Simulation summary

1. TiHfMg2O6 [R3], +1.5% uniaxial strain along [0001], other dimensions held: r2SCAN-L total energy per atom referenced to zero strain 1.845 meV/atom, σ_uniaxial (tensile > 0) 4.308 GPa
2. CuLaBaO4 [I4mm], +3% biaxial strain in the (001) plane, other dimensions held: MACE-MPA-0 (machine-learned potential) total energy per atom referenced to zero strain 18.35 meV/atom, mean biaxial stress (tension positive) 6.105 GPa
3. SnHfS4 [P-3m1], +1.5% biaxial strain in the (0001) plane, other dimensions held: PET-OMAD-S+D3(BJ) (machine-learned potential) total energy per atom referenced to zero strain 4.870 meV/atom, mean biaxial stress (tension positive) 2.453 GPa
4. Mg5S4Te [I-4m2], -1% biaxial strain in the (001) plane: r2SCAN+D3(BJ)-ATM total energy per atom referenced to zero strain 0.709 meV/atom, mean biaxial stress (tension positive) -0.476 GPa
5. YHf2N3 [P-3m1], -1% uniaxial strain along [0001]: SevenNet-0 (machine-learned potential) total energy per atom referenced to zero strain 0.859 meV/atom, σ_uniaxial (tensile > 0) -2.161 GPa
6. ZnCN2 [I-42d], -0.5% uniaxial strain along [110]: PET-OMAD-S+D3(BJ) (machine-learned potential) total energy per atom referenced to zero strain 0.052 meV/atom, σ_uniaxial (tensile > 0) -0.259 GPa
7. AlGaN2 [Cm], +2.25% uniaxial strain along [100], other dimensions held: SevenNet-l3i5 (machine-learned potential) total energy per atom referenced to zero strain 5.480 meV/atom, σ_uniaxial (tensile > 0) 6.906 GPa
8. Al4Ir5RuMo2 [I4/mmm], -0.8% uniaxial strain along [100]: PET-MAD-S 1.6 (machine-learned potential) total energy per atom referenced to zero strain 0.825 meV/atom, σ_uniaxial (tensile > 0) -2.392 GPa